Calculations on Cu6Ge (R-3m) with r2SCAN meta-GGA yield a lattice parameter a of 4.079 Å, a unit cell dimension c of 17.52 Å, a ρ of 8.958 g/cm³, a mean NN distance of 2.470 Å, a minimum first-shell distance around Ge of 2.501 Å and a longest Ge bond length in the first coordination shell of 2.509 Å.
Calculations on Ti5Si (R32) (at 7.5 GPa) with r2SCAN meta-GGA yield a lattice parameter a of 4.937 Å, a unit cell dimension c of 13.09 Å, a ρ of 4.821 g/cm³, a mean NN distance of 2.682 Å, a minimum first-shell distance around Si of 2.657 Å and a longest Si bond length in the first coordination shell of 2.858 Å.
With r2SCAN meta-GGA, we obtain for Cu2GeS3 (Imm2) (+3% biaxial strain in the (100) plane) a lattice parameter a of 3.653 Å, a lattice parameter b of 11.44 Å, a unit cell dimension c of 5.435 Å, a ρ of 4.328 g/cm³, a mean NN distance of 2.275 Å and a minimum first-shell distance around Ge of 2.233 Å. In experiments on unstrained Cu2GeS3 (high-temperature, F-43m), the density is 4.45 g/cm³.
Calculations on Cd6Se5Te (C2/m) (at 2 GPa) with r2SCAN meta-GGA yield a lattice parameter a of 17.62 Å, a lattice parameter b of 4.028 Å, a unit cell dimension c of 8.098 Å, a ρ of 7.106 g/cm³, a mean NN distance of 2.797 Å and an average Cd-site bond length (6 nearest neighbors) of 2.857 Å.